Simulation summary

G0W0@r2SCAN gives Li₃Ba₃Lu₂BiO₉ (C222₁) a computed G0W0 band gap of 4.13 eV.
r²SCAN predicts that MgGaIO₆ (P321) has a volumetric mass density of 5.46 g cm⁻³, an E_compound − E_competing phases of -35 meV/atom and a crystal binding energy relative to isolated atoms of 4.00 eV atom⁻¹.
r²SCAN predicts that SrAl₂C₂ (P3̄m1) has a G of 108 GPa and a modulus of elasticity in tension of 250 GPa.
r²SCAN predicts that Sr₄PtTi₃O₁₂ (P4/mmm) (no spin) has an atomic volume of 12.0 Å3/atom.